DFT results

crystal, symmetry, case, theory, remark, result, measured
Hf3 N4 Zr1, "Imm2, No. 44", -, PET-OMat-S (machine-learned potential), -, lowest zone-center optical phonon frequency (negative if imaginary) 123.3 cm^-1, -
TaNb2V2N5, P3m1, "Cr substituting for V (site 2 of 2), 25% Cr", r2SCAN, "doubtful: the average over energy may be far from the value at the Fermi level itself, and can even change the other way", density of electronic states g(E) within roughly 0.4 eV on either side of the Fermi level 0.229 states/eV per atom, -
Ga3 In2 Sb5, "Cm, No. 8", -, r2SCAN, -, lattice constant a 7.720 Å; cell length b 4.457 Å; cell parameter along the c axis 18.43 Å, -
Cu1 Ni2 Sn1, "Ama2, No. 40", -, PET-OMat-S (machine-learned potential), -, formation energy per atom -0.12 eV per atom, -
Fe6 Ge5 Si1 Zr1, "P-6m2, No. 187", -, MACE-MPA-0 (machine-learned potential), -, bulk modulus 149 GPa, -
CdCl2, R-3m, "sheet, 3 layers", HSE06@PBE, -, electron affinity (EA) 3.99 eV, -
rutile titania, "P4_2/mnm, No. 136", "Cl-on-O substitution (Cl_O), 1 in 16", PBEsol, doubtful, total spin magnetic moment of the cell 0.435 μ_B; highest spin magnetic moment among all atomic sites 0.082 μ_B, -
Ge2 N4 Sn1, "Pm, No. 6", -, PBE, doubtful, hole conductivity effective mass (directional harmonic mean) 4.612 m₀, -
Ge4 Mo3 Si4 W1, "P4mm, No. 99", "As-on-Si substitution (As_Si) (next to 3 Ge, 3 Mo, 2 Si and 2 W), 1 in 8", PBE, -, lattice constant a 4.653 Å; cell parameter along the c axis 8.127 Å; average distance from the dopant site to its 10 nearest neighbors 2.708 Å; relative variation of the volume per atom 1.037 %, -
diamond cubic silicon, -, "substitutional O dopant (O_Si), 1 in 54", PBE, -, ΔE_sub -0.20 eV, -
rock-salt lead(II) sulfide, -, "(001) surface, 5.9 Å film", revPBE, -, ionization energy 4.25 eV, PbS (Fm-3m): ionisation energy = 5 eV (photoemission threshold)
Mg1 Te4 Zn3, "Pmm2, No. 25", "Sb-on-Zn substitution (Sb_Zn) (site 2 of 2), 1 in 12", PBEsol, -, calculated ε(lowest unoccupied) − ε(highest occupied) 0.045 eV, -
Pd1 Si2 Ti1, "P2_1/m, No. 11", "(010) surface, 7.0 Å film", r2SCAN+rVV10, doubtful: it includes the strain energy of another functional's geometry, surface energy per unit area 1.66 J/m2, -
CoFe, Cmmm, "(100) surface, 4.2 Å film", SevenNet-0 (machine-learned potential), -, surface energy per unit area 2.99 J/m2, -
Cd1 Hg1 S2, -, "(11-20)-oriented slab, about 8 Å thick, with Te for the outermost S", HSE06, -, calculated bandgap 2.25 eV, -
NbW2MoS8, Pmm2, "neutral W vacancy (site 2 of 2), 24-atom cell", GFN1-xTB (tight binding), -, density of electronic states g(E) within roughly 0.4 eV on either side of the Fermi level 0.578 states/eV per atom, -
GaAl5N6, P31m, -, PBEsol, -, formation energy per atom -1.37 eV per atom, -
C1 Hf1 N1 Zr1, "R3m, No. 160", "(11-20) surface, 8.1 Å film", r2SCAN, -, density of electronic states g(E) within roughly 0.2 eV on either side of the Fermi level 0.241 states/eV per atom, -
Al1 Ga2 N3, "Cm, No. 8", -, PBE, -, formation energy per atom -0.75 eV per atom, -
hcp copper, -, "neutral lattice vacancy (V_Cu), 36-atom cell, from the pure elements", PET-OMat-S (machine-learned potential), -, defect formation enthalpy ΔH_f 1.10 eV, "Cu (fcc, Fm-3m): vacancy formation energy = 1.29 eV"
Cu2 Ni1 Zn1, "P4/mmm, No. 123", "neutral Cu vacancy (V_Cu), 32-atom cell", PBE, -, average outward displacement of the defect's nearest neighbors -0.028 Å; displacement d_max of the most displaced host atom 0.073 Å, -
C2 Nb1 Ti1, "R-3m, No. 166", "(10-10) surface, 3.6 Å film", r2SCAN+rVV10, -, electron work function 3.61 eV, -
B2 ScAl, -, "(110) surface, 21.3 Å film", r2SCAN, doubtful: it includes the strain energy of another functional's geometry, surface energy per unit area 1.36 J/m2, -
O6 Ru1 Sr2 Ti1, "I4/m, No. 87", "neutral O vacancy (V_O) (site 2 of 2), 30-atom cell", PBE, -, average outward displacement of the defect's nearest neighbors 0.087 Å; displacement d_max of the most displaced host atom 0.160 Å, -